Calculated properties

## SnHfS2Se2 [Cm, no. 8]
rVV10 results
density of electronic states g(E) within roughly 0.2 eV on either side of the Fermi level: 0.226 states/eV per atom
G_VRH: 15.31 GPa
VRH Young's modulus: 39.43 GPa
polycrystalline Poisson's ratio ν (Hill average): 0.288

## Mo-Zn compound Mo3Zn [Pm-3n, no. 223]
HSE06 results
remark: doubtful: the average over energy may be far from the value at the Fermi level itself, and can even change the other way
density of electronic states g(E) within roughly 0.2 eV on either side of the Fermi level: 0.495 states/eV per atom

## PbSTe [P6_3mc, no. 186], constrained to the SnSTe lattice
LDA results
density of electronic states g(E) within roughly 0.2 eV on either side of the Fermi level: 0.745 states/eV per atom

## Mo-Zn compound MoZn3 [P4/mmm, no. 123]
r2SCAN results
density of electronic states g(E) within roughly 0.2 eV on either side of the Fermi level: 0.443 states/eV per atom
average vF: 5.235 10⁵ m/s
direction-averaged Drude plasma frequency: 6.004 eV
intraband plasma energy for polarisation parallel to the basal plane: 6.343 eV
Drude ħω_p (c-axis component): 5.259 eV
mean ρ0 × λ over crystal directions: 9.240 10⁻¹⁶ Ω m²

## KCO3 (potassium peroxodicarbonate) [R-3c, no. 167]
r2SCAN results
remark: doubtful: the average over energy may be far from the value at the Fermi level itself, and can even change the other way
density of electronic states g(E) within roughly 0.2 eV on either side of the Fermi level: 1.084 states/eV per atom

## CaSb2 [P21/m]
MS0 results
density of electronic states g(E) within roughly 0.2 eV on either side of the Fermi level: 0.273 states/eV per atom

## La-Ir-In compound LaIr2In2 [I4/mmm, no. 139]
LDA results
density of electronic states g(E) within roughly 0.2 eV on either side of the Fermi level: 0.532 states/eV per atom

## In-Sn-Pb compound In2SnPb [I-4m2, no. 119], uniaxially strained by -2% along [010]
PBEsol results
density of electronic states g(E) within roughly 0.2 eV on either side of the Fermi level: 0.525 states/eV per atom

## Mn2N (dimanganese nitride) [P6_3/mmc, no. 194]
LDA results
density of electronic states g(E) within roughly 0.2 eV on either side of the Fermi level: 0.833 states/eV per atom

## 1T-palladium diselenide [P-3m1, no. 164]
LDA results
density of electronic states g(E) within roughly 0.2 eV on either side of the Fermi level: 0.414 states/eV per atom
average vF: 5.450 10⁵ m/s

## Ca-Zn compound Ca4Zn [I4/m, no. 87], constrained to the Sr4Zn lattice
PBEsol results
density of electronic states g(E) within roughly 0.2 eV on either side of the Fermi level: 1.037 states/eV per atom

## Rh-Cu-V compound Rh2CuV [Fm-3m, no. 225], constrained to the Rh2CuPb lattice
HSE06 results
density of electronic states g(E) within roughly 0.2 eV on either side of the Fermi level: 0.314 states/eV per atom
average vF: 3.497 10⁵ m/s

## CuAsS [P-3m1], -0.8% biaxial strain in the (10-10) plane
r²SCAN+SOC results
density of electronic states g(E) within roughly 0.2 eV on either side of the Fermi level: 0.262 states/eV per atom
strain energy: 0.743 meV/atom
average of the two in-plane principal stresses (tension taken as positive): -0.889 GPa

## CoNiAg [Imm2], on the lattice of CoNiCu
HSE06 results
density of electronic states g(E) within roughly 0.2 eV on either side of the Fermi level: 0.328 states/eV per atom
spin polarization around the Fermi energy: -38.40 %
largest single-site spin moment (m_max): 2.224 μB

## Hf2Ti2P [P-3m1]
HSE06 results
density of electronic states g(E) within roughly 0.2 eV on either side of the Fermi level: 0.505 states/eV per atom

## Mg-Y-Sn compound MgYSn2 [P4/mmm, no. 123]
SCAN results
density of electronic states g(E) within roughly 0.2 eV on either side of the Fermi level: 0.436 states/eV per atom
average vF: 7.557 10⁵ m/s

## Au-Cu-In compound Au2Cu3In [P-6m2, no. 187]
r2SCAN results
density of electronic states g(E) within roughly 0.2 eV on either side of the Fermi level: 0.273 states/eV per atom
direction-averaged Drude plasma frequency: 7.235 eV
intraband plasma energy for polarisation parallel to the basal plane: 7.293 eV
Drude ħω_p (c-axis component): 7.119 eV
mean ρ0 × λ over crystal directions: 10.45 10⁻¹⁶ Ω m²
in-plane ρ0 × λ (⊥ c): 9.935 10⁻¹⁶ Ω m²

## antiperovskite InSc3N [Pm-3m, no. 221]
HSE06 results
density of electronic states g(E) within roughly 0.2 eV on either side of the Fermi level: 0.402 states/eV per atom

## zirconium arsenide (Zr2As) [I4/mmm, no. 139]
rev-vdW-DF2 results
density of electronic states g(E) within roughly 0.2 eV on either side of the Fermi level: 0.624 states/eV per atom

## Pt-Rh compound PtRh3 [Pmm2, no. 25]
LDA results
density of electronic states g(E) within roughly 0.2 eV on either side of the Fermi level: 1.758 states/eV per atom
average vF: 3.213 10⁵ m/s

## Pt-Ni compound PtNi5 [Cmmm, no. 65], constrained to the CoNi5 lattice
LDA results
density of electronic states g(E) within roughly 0.2 eV on either side of the Fermi level: 1.655 states/eV per atom
spin polarization around the Fermi energy: -60.02 %
largest single-site spin moment (m_max): 0.597 μB

## zirconium ruthenium boride (ZrRu3B) [Pm-3m, no. 221]
HSE03+SOC results
density of electronic states g(E) within roughly 0.2 eV on either side of the Fermi level: 0.324 states/eV per atom

## Ti-Pt-Ag compound TiPtAg [P4/nmm, no. 129]
HSE06 results
density of electronic states g(E) within roughly 0.2 eV on either side of the Fermi level: 0.298 states/eV per atom

## Li-In-Sn compound Li6InSn [P-6m2, no. 187], constrained to the Mg6InSn lattice
r2SCAN results
density of electronic states g(E) within roughly 0.2 eV on either side of the Fermi level: 0.430 states/eV per atom

## Pd3SeS5 [P3m1, no. 156]
r²SCAN+D3(BJ) results
remark: doubtful
density of electronic states g(E) within roughly 0.2 eV on either side of the Fermi level: 0.327 states/eV per atom

## Sc-Co-Ni compound Sc3CoNi2 [P4/mmm, no. 123]
LDA+SOC results
density of electronic states g(E) within roughly 0.2 eV on either side of the Fermi level: 0.672 states/eV per atom
largest single-site spin moment (m_max): 0.173 μB
highest atom-resolved orbital moment mL in absolute value: 0.012 μB

## Ag-Cu compound Ag2Cu [I4/mmm, no. 139]
TM results
density of electronic states g(E) within roughly 0.2 eV on either side of the Fermi level: 0.284 states/eV per atom
average vF: 10.46 10⁵ m/s

## Cu (copper)
HSE12 results
density of electronic states g(E) within roughly 0.2 eV on either side of the Fermi level: 0.208 states/eV per atom
average vF: 15.59 10⁵ m/s

## Rh4Ti2SiGe [Cmmm, no. 65], -0.75% (001) biaxial strain
HISS results
density of electronic states g(E) within roughly 0.2 eV on either side of the Fermi level: 0.101 states/eV per atom
strain energy: 2.766 meV/atom
average of the two in-plane principal stresses (tension taken as positive): -4.395 GPa

## Nb-Ag compound Nb5Ag [Cmmm, no. 65], uniaxially strained by +3% along [100]
r²SCAN+D3(BJ) results
density of electronic states g(E) within roughly 0.2 eV on either side of the Fermi level: 0.894 states/eV per atom
strain energy: 6.878 meV/atom
stress along the uniaxial loading direction (positive for tension): 3.673 GPa

## Sc3SbTe2 [Immm]
LDA results
density of electronic states g(E) within roughly 0.2 eV on either side of the Fermi level: 0.652 states/eV per atom

## Ti-Fe-Au compound TiFe4Au [F-43m, no. 216]
r²SCAN+rVV10 results
remark: doubtful
density of electronic states g(E) within roughly 0.2 eV on either side of the Fermi level: 0.692 states/eV per atom
spin polarization around the Fermi energy: -55.79 %
largest single-site spin moment (m_max): 2.669 μB